## LuSbO$_4$ in Cmmm, #65
DFT (LDA) results
conduction-band effective mass: 0.28 m_e

## Pb2Zn2S3Se in R3m
DFT-r2SCAN results
conduction-band effective mass: 0.80 m_e

## MgCdZn2S4 in Cm
optB86b-vdW results
conduction-band effective mass: 0.18 m_e

## GaBP$_2$ in P3m1, #156
MS-PBEl results
conduction-band effective mass: 0.32 m_e

## BeGePAs in Cc, #9
MS-PBEl results
conduction-band effective mass: 0.34 m_e

## InSb$_3$Se$_3$Te$_3$ in Pm, #6
r²SCAN+rVV10 results
remark: doubtful: the gap is so narrow that the bands may be inverted
conduction-band effective mass: 0.26 m_e

## InAlO3 in Cmc21
r²SCAN+D3(BJ) results
conduction-band effective mass: 0.32 m_e

## Ca$_4$MgTe$_3$S$_2$ in Imm2, #44
DFT-r2SCAN results
conduction-band effective mass: 0.46 m_e